When As on Mg's site in MgO [Fm-3m] (charge +3, no free-carrier scattering, 1e20 defects/cm³) is calculated with PBEsol (partly with r²SCAN force constants) + T-matrix and Boltzmann transport (remark: the same calculation in r2SCAN missed its lab check on dopants that give free carriers; the defect's scattering is probably a little low), the lattice thermal conductivity (T = 300 K, boundary mean free path Λb = 20 nm) is 15.7 W/mK, the lattice thermal conductivity (T = 300 K, boundary mean free path Λb = 100 nm) is 23.8 W/mK and the lattice thermal conductivity (T = 300 K, boundary mean free path Λb = 1000 nm) is 31.5 W/mK.
We ran PBEsol (partly with r²SCAN force constants) + T-matrix and Boltzmann transport on antimony substituting for silicon (Sb_Si) in beta-trisilicon tetranitride [No. 176] (q = -1, Sb relaxed off-site to a vacancy–interstitial-like geometry, no electron–phonon scattering, isotropic average) (remark: the same calculation in r2SCAN missed its lab check on dopants that give free carriers; the defect's scattering is probably a little low; rough, as it's largely extrapolated to long waves; this method makes the pure crystal's conductivity far too high) and found that its phononic thermal conductivity at 300 K with 1 × 10²¹ defects per cubic centimetre is 17.6 W/mK.